trigonal WVS2Se2 (P3m1, #156) | MACE-MPA-0 (machine-learned potential) (remark: doubtful: it includes the strain energy of another functional's geometry) | formation energy: -0.6 eV/atom